First-principles data

1. amorphous SiOₓ with x = 1.75 (modelled as Si40O70), reaction Si-O + HF → Si-F + H-O of one molecule with one Si-O bond, at the bond with the lowest transition state found: r²SCAN on r²SCAN+rVV10 geometries (remark: barely checked against measurements; the glass is a bond-switching model; probably about 0.2 eV too low, to judge by coupled cluster on molecules) activation energy Ea from the lowest-energy pre-reaction state at the bond 0.68 eV
2. bare Mo(110), reaction [C5H4N]* + Hf(NMe2)4 → NMe2* + [C5H4N]Hf(NMe2)3* (Hf(NMe2)4 = tetrakis(dimethylamido)hafnium) at a full inhibitor layer of pyridine (bound by pyridine → C5H4N* + ½ H2; 4.6 per nm²), less one molecule per cell,, 1.54 nm² cell: rev-vdW-DF2//r²SCAN+rVV10 (remark: not checked against measurements; from a constrained structure, not a true saddle) ETS − E(separated reactants) 0.98 eV, Ea from the adsorbed state 1.52 eV
3. lone bismuth atom on a free-standing one-layer 1H-WS₂ membrane with a top-side S vacancy dimer: r²SCAN+rVV10 (remark: this method missed its lab check) E_ads at the most favorable site, referenced to the isolated atom, positive for binding 2.75 eV, transition-state energy for penetration relative to the free atom 5.14 eV, energy of the Bi atom at its global minimum site, bulk Bi as reference -0.20 eV, ΔETS for passing through the sheet (ref. bulk Bi) 7.68 eV, lowest-energy-site energy with respect to an adatom on the pristine monolayer -2.47 eV, energy change from an adatom on the pristine sheet to the transition state for crossing the sheet 5.41 eV
4. bare W(100) surface, one impact of a neutral 8 eV He atom, perpendicular impact on a slab at 0 K, lateral offsets of 1.87 and 1.94 Å from two uppermost W atoms, depth positive below the highest host atom and negative above: r²SCAN molecular dynamics (remark: one trajectory, not a mean) shortest projectile–atom distance in the 0.7 fs snapshot 3.51 Å, shortest projectile–atom distance in the 4 fs snapshot 2.98 Å, shortest projectile–atom distance in the 7.4 fs snapshot 2.51 Å, shortest projectile–atom distance in the 11 fs snapshot 2.14 Å, shortest projectile–atom distance in the 15.1 fs snapshot 1.92 Å, shortest projectile–atom distance in the 21.1 fs snapshot 1.36 Å
5. amorphous Si3N4 with 4.3 NH2 and 4.3 NH per nm², etch step (*N)2SiF2 + HF(g) + H2O(g) → (*N)SiF3 + *NH + H2O(g) (HF breaking the Si-N back bond, with H2O as the proton's relay; once the site has reacted with 1 HF), at the Si that starts bonded to F at 1.59, F at 1.61, N at 1.73 and N at 1.75 Å, whose 1.73 Å bond breaks, 1.16 nm² cell: r²SCAN+rVV10 (remark: one patch of a glass that a learned potential made; one site of one small amorphous model; the surface is metastable, as it has a lower form) Si-F distance at the transition state (a bond that the reaction forms) 2.48 Å, O-H distance at the transition state (a bond that the reaction forms) 1.04 Å, N-H distance at the transition state (a bond that the reaction forms) 1.08 Å, fluorine–hydrogen separation in the transition state for the bond that breaks 1.39 Å, oxygen–hydrogen separation in the transition state for the bond that breaks 1.73 Å, silicon–nitrogen separation in the transition state for the bond that breaks 1.84 Å
6. gaseous Al(NEtMe)3, name: tris(ethylmethylamido)aluminium: ωB97M-V without VV10//ωB97X-D3(BJ) dipole moment μ 0.05 D
7. Ruddlesden-Popper Sr2TiO4 with 1 La for Sr and 1 Al for Ti in 4 formula units, lowest arrangement found, stress-free, space group Pmm2, the ideal Ruddlesden-Popper cell's axes a ≤ b, single domain at 0 K and fixed strain: DFT-PBEsol (remark: the same calculation in r2SCAN+rVV10 missed its lab check; a very soft mode makes the permittivity uncertain along one axis) lowest principal static dielectric constant 20.7, intermediate principal value of the static permittivity tensor 77.0, maximum principal static relative permittivity 87.3
8. bare Cu(111) surface, reaction [CH3S]* + Ru(tmm)(CO)3 → [CH3S]Ru(tmm)(CO)2* + CO (Ru(tmm)(CO)3 = tricarbonyl(trimethylenemethane)ruthenium) at a full inhibitor layer of methanethiol (bound by MeSH → CH3S* + ½ H2; 6.1 per nm²), 1.48 nm² supercell, gas pressure 10 Pa: transition-state theory on r²SCAN+rVV10 (remark: not checked against measurements; an unconfirmed saddle; with estimated vibrations) lg(r_net / s⁻¹) per site, competing pathways excluded, T = 150 °C -18.4, lg(r_net / s⁻¹) per site, competing pathways excluded, T = 250 °C -15.0, lg(r_net / s⁻¹) per site, competing pathways excluded, T = 350 °C -12.6
9. W/o-Hf₀.₅Zr₀.₅O₂/W stack in short circuit ((001)-oriented Pca2_1 film, (110)-oriented metal), 8 cation planes thick, ordered alloy, bcc W strained to fit the film, abrupt single-domain model, polarization counted from cubic fluorite, with 1 O added for each outermost cation at its top interface, polarized away from the top interface, planes counted from the interface that the polarization points away from: r²SCAN+rVV10 (remark: not checked against measurements) out-of-plane polar shift between the cation and anion sublattices at cation layer 1 0.27 Å, out-of-plane polar shift between the cation and anion sublattices at cation layer 2 0.27 Å, out-of-plane polar shift between the cation and anion sublattices at cation layer 3 0.28 Å, out-of-plane polar shift between the cation and anion sublattices at cation layer 4 0.29 Å, out-of-plane polar shift between the cation and anion sublattices at cation layer 5 0.29 Å, out-of-plane polar shift between the cation and anion sublattices at cation layer 6 0.29 Å
10. the aqueous half-reaction [Cu(S2O3)(H2O)3] + e⁻ ⇌ [Cu(S2O3)(H2O)3]⁻, ligand, in any protonation state: thiosulfate: ωB97M-V/SMD//B3LYP-D4 with no outer waters and a literature proton hydration energy (remark: this method missed its lab check; the method's mean absolute error on like measurements is 0.49 V) standard electrode potential relative to the standard hydrogen electrode (SHE) 0.54 V
11. Si dangling bond back-bonded to three N atoms near the interface of Si₃N₄ on the polar faces of GaN, 5.1 Å into the amorphous Si3N4 from interface 2, the N face, (000-1), of GaN against Si3N4, total charge 0, reaction: Si• + H2 → Si-H + H: r²SCAN + transition-state theory with a kT/h prefactor (remark: one path at one site in one model; not checked against measurements) base-10 logarithm of the zero-point-corrected forward rate in s⁻¹ at 125 °C 9.6, base-10 logarithm of the zero-point-corrected forward rate in s⁻¹ at 400 °C 11.2
12. O vacancy near the amorphous Al₂O₃/amorphous InGaZnO₄ interface, 6.4 Å into the amorphous InGaZnO4 from interface 1, total charge 0, reaction: the O vacancy + H2 → 2 H on its cations: HISS (remark: one path at one site in one model; an end point may not be fully relaxed; more than one step, with one saddle converged; not checked against measurements) energy barrier from the initial state to the transition state 1.72 eV, barrier height for the reverse reaction 1.33 eV
13. wurtzite AlN with La on 8.33% of the cation sites, with the dopants filling whole columns along c, stress-free, Al44La4N48 cell, single domain: DFT (LDA) (remark: not checked against measurements) elastic tensor component C11 335 GPa, elastic tensor component C12 141 GPa, elastic tensor component C13 102 GPa, elastic tensor component C33 380 GPa, elastic tensor component C44 92 GPa
14. clean α-Al₂O₃(0001) slab, surface Al atom (bonded to 3 O, and to Br of the adsorbate; 0.4 Å above the adsorbate-free surface's top heavy atom; one of 3 alike) beside reacted SiBr4 (split into Br3Si (on Al and O) and Br (on Al)), surface coverage 0.73 nm⁻²: PBEsol ΔSCF on r²SCAN+rVV10 geometries (remark: its lab check passed, but had no case like this; its calibration, in a metal, may not carry over; other products may be lower) Al 2p3/2 XPS binding energy referred to the vacuum level of the surface before adsorption and calibrated to a single measured peak 79.05 eV
15. bilayer PtSe₂ (antiparallel, AbC AcB stacking), ε_biaxial = -2%, registry given bottom first, anions in caps: HSE06 on r²SCAN+rVV10 geometries (remark: not checked against measurements) E_VBM − E_vac (top-side vacuum, k at 0.24 of Γ→K) -5.643 eV, projected weight of the highest-energy valence band state on layer 1 from the bottom 53 %, projected weight of the highest-energy valence band state on layer 2 from the bottom 47 %, conduction band edge at a fraction 0.72 of the path from Γ to K with respect to the vacuum level above the slab -4.262 eV, fraction of the CBM state localized on layer 1 from the bottom 35 %, fraction of the CBM state localized on layer 2 from the bottom 65 %
16. aqueous-phase Si–Cl cleavage through HF attack on a SiH(SiH₃)₂–Cl cluster representing silicon after halogen etching, microsolvated by 3 extra waters, 1 mol/L etchant, associative route: DLPNO-CCSD(T)/CBS//B3LYP-D4 plus ωB97M-V/SMD solvation (remark: this method missed its lab check) maximum Gibbs energy rise from the reactants or any minimum to a later transition state at 25 °C 44.2 kJ/mol, log10 of the pseudo-first-order Eyring rate constant per bond in s⁻¹ at 25 °C and 1 mol/L etchant 5.1
17. electron-impact dissociative attachment of CoH(CO) gas forming Co(CO) and H⁻: ωB97M-V//ωB97X-D3(BJ) (remark: not checked against measurements; spin-contaminated) thermochemical reaction threshold ΔE(0 K) 2.30 eV
18. a-Ga₂O₃, Ga atom (bonded to 5 O at 1.89 to 1.99 Å), pristine structure from quench run 3: DFT-r2SCAN (remark: such values missed their lab check; a learned potential made the glass) ⁷¹Ga quadrupole coupling C_Q (eQV_zz/h) 29.8 MHz, asymmetry ηQ of the quadrupole coupling tensor 0.04
19. thermal ALD of Rh on Rh(111) using CpRh(butadiene) followed by CH₃CH₂I and then H₂, doses: 10 Pa for 2 s then 100 Pa for 10 s then 100 Pa for 10 s, with 5 s purges: a mean-field microkinetic model on optB88-vdW//rev-vdW-DF2 (worse than guessing on published processes) (remark: this model missed its lab check; the precursor already loosens a ligand as it lands; the model has no sink for the precursor's carbon, so any that stays limits growth; no growth of Rh; that may be false, as this functional puts deposition too far uphill) net growth per cycle (GPC) of Rh at 100 °C 0.10 atoms/nm²
20. isolated Nb⁰–Pd⁰ atom pair, sign convention: + for a positive Pd end, state: lowest found: scalar-relativistic r²SCAN electric dipole moment at an internuclear distance of 1.3 Å -1.00 D, electric dipole moment at an internuclear distance of 1.4 Å -1.25 D, electric dipole moment at an internuclear distance of 1.5 Å -1.44 D, electric dipole moment at an internuclear distance of 1.6 Å -1.62 D, electric dipole moment at an internuclear distance of 1.8 Å -2.00 D, electric dipole moment at an internuclear distance of 2 Å -2.18 D
21. the reaction CH2CHN(CH2)CH2* → CH2CHNCH2* + CH2* on Si-terminated NiSi2(111): rev-vdW-DF2 (remark: this method missed its lab check) forward activation barrier from the adsorbed reactant 1.44 eV
22. otherwise H-saturated Si(001)(2×1), reaction SiH3* + H* → SiH2* + H2(g) (elimination from an adsorbed fragment; the group's H leaves with the other site's H, and its Si atom bonds to that site) at neighbouring atoms of two dimers in one row (Si-SiH3 and Si-H), slab model with a 2.36 nm² lateral cell: r²SCAN+rVV10 (remark: not checked against measurements) activation energy barrier (Ea) 3.13 eV, reverse reaction barrier relative to the adsorbed product state 1.92 eV
23. gas-phase dissociative electron attachment e⁻ + Mo(NtBu)2F2 → Mo(NtBu)F2⁻ + NtBu: B2GP-PLYP-D3(BJ)//ωB97X-D3(BJ) (remark: not checked against measurements) thermochemical reaction threshold ΔE(0 K) 3.89 eV
24. bare Ru(0001) surface, bis(ethylcyclopentadienyl)ruthenium adsorbed on a full inhibitor layer of methanethiol (bound by MeSH → CH3S* + ½ H2; 6.3 per nm²), less one molecule per cell,, 1.57 nm² of surface per supercell: transition-state theory on r²SCAN+rVV10 (remark: not checked against measurements; with estimated vibrations) Arrhenius activation energy for molecular desorption (250 °C) 0.71 eV, log10(ν_des / s⁻¹) for desorption of the intact molecule at 250 °C 18.2, lg(k_des/s⁻¹), molecular desorption, T = 150 °C 9.7, lg(k_des/s⁻¹), molecular desorption, T = 250 °C 11.4, lg(k_des/s⁻¹), molecular desorption, T = 350 °C 12.5
25. amorphous In-Ga-Zn oxide (In:Ga:Zn = 2:2:1), Ga atom (bonded to 4 O at 1.81 to 1.88 Å), defect-free, quenched sample 2: r²SCAN with semicore states (remark: such values missed their lab check; a learned potential made the glass) ⁷¹Ga quadrupole coupling C_Q (eQV_zz/h) 11.9 MHz
26. Ca/Hf co-substituted wurtzite AlN with cation-site fractions of 8.33% Ca and 8.33% Hf, 0 GPa, Al₄₀Ca₄Hf₄N₄₈ quasirandom supercell, single configuration: DFT-PBEsol longitudinal acoustic velocity along c (open circuit) 8.58 km s⁻¹
27. additional Cl atom in a-Ta₄N₅, over-barrier hopping only, averaged over simulation cells: r²SCAN + harmonic transition-state theory (remark: not checked against measurements; a most stable site has a host atom moved to another place, and a lower one may have been missed; the glass itself settled at a site, which makes this unsure; an unconverged hop may be higher; leaves out a cell with no converged saddle; for H in metallic glasses such barriers are mostly above the measured ones; a learned potential made the glass; may be off by several orders of magnitude) lg(D/(m²·s⁻¹)) at 25 °C -68.0, lg(D/(m²·s⁻¹)) at 100 °C -55.6, lg(D/(m²·s⁻¹)) at 400 °C -33.8
28. NiSi (Pnma, no. 62), (101) surface plane, outer planes as cut: Si/Ni/Ni/Ni2 at depths of 0.0/0.1/0.2/1.6 Å, axes: 5.2 × 3.4 × 5.6 Å: optB88-vdW//rev-vdW-DF2 (remark: not checked against measurements) surface energy per unit area (at mid-range chemical potentials) 2.2 J m-2
29. a shorted capacitor of tetragonal (P4mm) PbTiO3 (001) between Cu(001) electrodes, 17 cation planes thick, ending in PbO, fcc Cu strained to fit the film, abrupt single-domain model, planes counted from the interface that the polarization points away from: r²SCAN+rVV10 (remark: not checked against measurements; the electrode is strained by up to 8.7%) out-of-plane polar shift between the cation and anion sublattices at cation layer 7 0.37 Å, out-of-plane polar shift between the cation and anion sublattices at cation layer 8 0.28 Å, out-of-plane polar shift between the cation and anion sublattices at cation layer 9 0.37 Å, out-of-plane polar shift between the cation and anion sublattices at cation layer 10 0.28 Å, out-of-plane polar shift between the cation and anion sublattices at cation layer 11 0.37 Å, out-of-plane polar shift between the cation and anion sublattices at cation layer 12 0.28 Å
30. Ni–Cl bond scission on electron attachment to gas-phase NiCl giving Ni⁻ and neutral Cl: B2GP-PLYP-D3(BJ)//ωB97X-D3(BJ) (remark: not checked against measurements; the double hybrid and the other functionals disagree; spin-contaminated; an electronic state is unsure) thermochemical reaction threshold ΔE(0 K) 1.83 eV
31. surface reaction HCHO_ads → HCO_ads + H_ads on single-crystal Ir(111): harmonic transition-state theory on rev-vdW-DF2 (remark: this method missed its lab check on barriers; the saddle is mainly another motion than the bond's breaking) log10(k1/s⁻¹), forward step, T = 200 °C 11.6, log10(k1/s⁻¹), forward step, T = 300 °C 11.8, log10(k1/s⁻¹), forward step, T = 400 °C 12.0, log10 of the reverse rate constant in s⁻¹ at 300 °C, per site at unit coverages 4.8, log10 of the reactive sticking coefficient at 300 °C 0.0
32. reaction Si2H6* + Br* → SiH3SiH2* + HBr* on Si-terminated C54-TiSi2(111) precovered with 8.8 Br per nm², slab area 1.36 × 10⁻¹⁴ cm² per cell: r²SCAN+rVV10//rev-vdW-DF2 (remark: not checked against measurements; the surface itself rearranges; an adsorbed state may be short-lived; the layer rearranges into a higher form than its reference, and a lower one may exist; the layer has a lower arrangement that the search missed; the search may have missed a lower arrangement of the layer; may include a further rebuilding of the surface; the layer is metastable) ΔE of reaction with adsorbates at infinite separation 1.40 eV